Simulation summary

According to r2SCAN, with independent particles, Mg6Rh5 (Immm) has a film k at 193 nm of 1.21 and a n (film, λ = 193 nm) of 0.89.

At the r2SCAN with the gap of HSE06, with independent particles level, tetragonal SnGe2Si (I-42d) shows a film k at 193 nm of 2.65 and a n (film, λ = 193 nm) of 0.96.

At the r2SCAN, with independent particles level, CoGa4Al (I4/mcm) shows a film k at 193 nm of 2.56 and a n (film, λ = 193 nm) of 0.74.

According to r2SCAN with the gap of HSE06, with independent particles, trigonal Rb2PtC2 (P-3m1) has a film k at 193 nm of 0.91 and a n (film, λ = 193 nm) of 1.58.

According to r2SCAN, with independent particles, hexagonal LiCaSn (P-6m2) has a film k at 193 nm of 1.72 and a n (film, λ = 193 nm) of 0.77.

At the r2SCAN with the gap of HSE06, with independent particles level, tetragonal HgBeSi2N4 (I-4) shows a film k at 193 nm of 0.57 and a n (film, λ = 193 nm) of 2.45.

At the r2SCAN with the gap of HSE06, with independent particles level, trigonal SiAs4S7 (P-3m1) shows a film k at 193 nm of 2.06 and a n (film, λ = 193 nm) of 1.01.

According to r2SCAN, with independent particles, Ca7Ge3N2 (Cmmm) has a film k at 193 nm of 1.55 and a n (film, λ = 193 nm) of 0.94.

At the r2SCAN, with independent particles level, trigonal La9Pb3C2 (P-3m1) shows a film k at 193 nm of 1.86 and a n (film, λ = 193 nm) of 0.65.

At the r2SCAN with the gap of HSE06, with independent particles level, double perovskite Ba2GdNbO6 (I4/m) shows a film k at 193 nm of 1.23, a n (film, λ = 193 nm) of 2.42 and a thickness needed to block 193 nm light to OD 3 of 84 nm.

According to r2SCAN, with independent particles, monoclinic Bi3Te2Se2 (C2/m) has a film k at 193 nm of 1.03 and a n (film, λ = 193 nm) of 1.00.

At the r2SCAN, with independent particles level, hexagonal Y10Sn3Te3 (P-62m) shows a film k at 193 nm of 2.17 and a n (film, λ = 193 nm) of 1.61.

At the r2SCAN+rVV10, with independent particles level, SbTeSe3 (P21/m) shows a film k at 193 nm of 1.36 and a n (film, λ = 193 nm) of 1.20.

According to r2SCAN+rVV10, with independent particles, Sb8Te3 (R-3m) has a film k at 193 nm of 1.58 and a n (film, λ = 193 nm) of 1.01.

At the r2SCAN, with independent particles level, tetragonal Sc3MgAg4 (P4/mmm) shows a film k at 193 nm of 2.09, a n (film, λ = 193 nm) of 1.48 and a thickness needed to block 193 nm light to OD 3 of 52 nm.

According to r2SCAN, with independent particles, Ag6CrCl12 (R-3) has a film k at 193 nm of 0.59 and a n (film, λ = 193 nm) of 1.91.

At the r2SCAN, with independent particles level, orthorhombic Rh7Sn3H2 (Cmmm) shows a film k at 193 nm of 1.80 and a n (film, λ = 193 nm) of 1.88.

According to r2SCAN, with independent particles, tetragonal BiZr2O2 (I4/mmm) has a film k at 193 nm of 1.63, a n (film, λ = 193 nm) of 1.49 and a thickness needed to block 193 nm light to OD 3 of 67 nm.

According to r2SCAN+rVV10, with independent particles, Bi4InTe7 (P-3m1) has a film k at 193 nm of 1.15 and a n (film, λ = 193 nm) of 1.32.

At the r2SCAN, with independent particles level, CaPd2Au3 (P6/mmm) shows a film k at 193 nm of 1.08 and a n (film, λ = 193 nm) of 1.19.

According to r2SCAN, with independent particles, Sc3IrAl3Si2 (P-62m) has a film k at 193 nm of 2.39, a n (film, λ = 193 nm) of 1.67 and a thickness needed to block 193 nm light to OD 3 of 45 nm.

According to r2SCAN+U with the gap of HSE06, with independent particles, cubic MgMo2O4 (Fd-3m) has a film k at 193 nm of 0.88 and a n (film, λ = 193 nm) of 2.76.

According to r2SCAN with the gap of HSE06, with independent particles, triclinic NaC10NF14 (P-1) has a film k at 193 nm of 0.14 and a n (film, λ = 193 nm) of 1.22.

According to r2SCAN+rVV10, with independent particles, NdSb2 (Cmce) has a film k at 193 nm of 2.26, a n (film, λ = 193 nm) of 1.14 and a thickness needed to block 193 nm light to OD 3 of 49 nm.